## saddle point for H migration into the Rh(100) surface, weakest-bound H_ads of 9 per cell (15.5 atoms nm⁻²), between its minimum-energy sites on the surface and in the first 2.15 Å below, coadsorbates staying on the surface
rev-vdW-DF2 results
height of H relative to the top atomic plane of the clean surface: -1.04 angstrom
shortest d(H–Rh): 1.63 angstrom
distance from H to its nearest H neighbor in the adlayer: 2.86 angstrom
partial charge on H from Bader analysis: -0.07 e

## atomic H on the Si-terminated C49-TiSi2(021) surface, axes a < c < b, 1.2 H atoms/nm², most stable site
rev-vdW-DF2 results
remark: the real surface would probably be partly covered by its own adatoms
height of H relative to the top atomic plane of the clean surface: 0.58 angstrom
shortest d(H–Si): 1.57 angstrom
partial charge on H from Bader analysis: -0.60 e

## the transition state for diffusion of H into the ferromagnetic Co(0001) surface, the most weakly bound atom of an adsorbed layer of 10.5 H atoms/nm² (5 per cell), with the others left on the surface, between its most stable site on the surface and that up to 2.15 Å deep
rev-vdW-DF2 results
height of H relative to the top atomic plane of the clean surface: -0.18 angstrom
shortest d(H–Co): 1.55 angstrom
distance from H to its nearest H neighbor in the adlayer: 2.77 angstrom
partial charge on H from Bader analysis: -0.28 e
change in slab magnetic moment Δμ: -1.5 μ_B